BaSrHf2O6 (P4/mmm) (at 4.5 GPa) was studied in PBEsol, where its atomic volume equals 14 Å^3/atom.
Sn$_2$MnK$_2$O$_6$ (C222$_1$, no. 20) was studied in PBE+U, where its atomic volume equals 20 Å^3/atom.